amorphous Ga-Zn oxide (Ga:Zn = 2:1), Ga atom (bonded to 5 O; 3.95 Å from the defect) at an O vacancy (charge 0; the missing O was bonded to 2 Ga and 1 Zn; nearest metals Ga at 1.5 Å, Ga at 1.6 Å, Zn at 1.6 Å, Zn at 3.7 Å and Ga at 3.8 Å) by HSE06 on r²SCAN geometries (remark: such values missed their lab check; a learned potential made the glass) → ⁷¹Ga quadrupolar coupling constant C_Q -20.7 MHz
In-Ga-O in the amorphous phase (In:Ga at. ratio 1:5), Ga atom (bonded to 5 O; to 4 O without the defect; 2.41 Å from the defect) at interstitial H (charge +1; as a hydroxyl; nearest metals Ga at 2.4 Å, Ga at 2.6 Å, Ga at 2.7 Å, In at 2.8 Å and In at 2.9 Å) by DFT (r2SCAN) (remark: such values missed their lab check; a learned potential made the glass; the sign means little, as η is near 1) → ⁷¹Ga quadrupolar coupling constant C_Q -17.3 MHz, η (EFG) 0.90
amorphous Ga2O3, Ga atom (bonded to 4 O; 3.92 Å from the defect) at interstitial H (charge -1; as H on metal; nearest metals Ga at 1.5 Å, Ga at 2.6 Å, Ga at 2.6 Å, Ga at 2.7 Å and Ga at 3.4 Å) by DFT (r2SCAN) (remark: such values missed their lab check; a learned potential made the glass; usually not the lowest form at this charge) → ⁷¹Ga quadrupolar coupling constant C_Q -13.3 MHz, η (EFG) 0.36
Ga-Zn-O in the amorphous phase (Ga:Zn at. ratio 5:1), Ga atom (bonded to 4 O at 1.83 to 1.90 Å) (the lower in coupling of 2 such), defect-free, quenched sample 3 by r²SCAN with semicore states (remark: such values missed their lab check; a learned potential made the glass) → ⁷¹Ga quadrupolar coupling constant C_Q 13.9 MHz